Calculations on potassium thallium plutonium oxide (K2Tl3PuO6) in C2/m with r2SCAN+U yield a magnetic moment of 0.00 μB per atom.
Calculations on Fe3Li5O2F10 in P1 with r2SCAN+U yield a magnetic moment of 0.25 μB per atom.